Computed values

r²SCAN+rVV10 predicts that 3-hexyne adsorbed on β-Si3N4(0001) with 6.0 F and 6.0 NH per nm² (associative (non-dissociative) adsorption at 0.67 nm⁻²) has a nearest nonbonded approach of adsorbate H to surface H of 2.06 Å.
r²SCAN+rVV10 gives Hf(NEt2)4 adsorbed on hydroxylated α-Al2O3(0001), with 15.3 bridging OH per nm² (associative (non-dissociative) adsorption at 0.73 nm⁻²) a nearest nonbonded approach of adsorbate H to surface H of 1.96 Å, a largest Δr(Hf–N) upon adsorption of 0.029 Å, a largest Δr(C–N) upon adsorption of 0.013 Å and a largest Δr(C–H) upon adsorption of -0.011 Å.
r²SCAN+rVV10 predicts that B2H6 adsorbed on AlN(0001), with NH2 on three in four of the top Al atoms and NH3 on the rest (coverage 1.00 per nm², intact) (remark: the slab has an unscreened polarization field) has a nearest nonbonded approach of adsorbate H to surface H of 2.06 Å and a largest Δr(B–H) upon adsorption of 0.010 Å.
r²SCAN+rVV10 predicts that isobutane adsorbed on α-cristobalite SiO2(101) with 4.9 single silanols per nm² (associative (non-dissociative) adsorption at 0.61 nm⁻²) has a nearest nonbonded approach of adsorbate H to surface H of 2.15 Å.
r²SCAN+rVV10 gives SiMe3(NHSiMe3) adsorbed on TiN(111), with a full layer of NH in the places of the next N (associative (non-dissociative) adsorption at 0.68 nm⁻²) (remark: an idealized termination) a nearest nonbonded approach of adsorbate H to surface H of 2.07 Å and a largest Δr(N–H) upon adsorption of 0.010 Å.
r²SCAN+rVV10 predicts that Pt(MeCp)Me3 adsorbed on Si(110), with one H on each top Si atom (associative (non-dissociative) adsorption at 0.80 nm⁻²) has a nearest nonbonded approach of adsorbate H to surface H of 2.36 Å.
r²SCAN+rVV10 gives SiMe3(NHSiMe3) adsorbed on 4H-SiC(0001), with one H on each top Si atom (associative (non-dissociative) adsorption at 0.64 nm⁻²) a nearest nonbonded approach of adsorbate H to surface H of 2.32 Å.
r²SCAN+rVV10 gives HCl adsorbed on diamond(111), with one H on each top C atom (coverage 1.14 per nm², intact) a nearest nonbonded approach of adsorbate H to surface H of 1.97 Å and a largest Δr(Cl–H) upon adsorption of 0.007 Å.